HISS predicts that CuFeBr2I2 (space group C2, no. 5) has a computed bandgap of 2.3 eV.
r2SCAN+D3(BJ) gives Cl (space group Fmmm) a computed bandgap of 1.6 eV.